First-principles data

We ran r²SCAN on Ge3 S4 Se2 in P-3m1 and found that its N(E) within ~0.2 eV of EF is 0.108 states/eV per atom.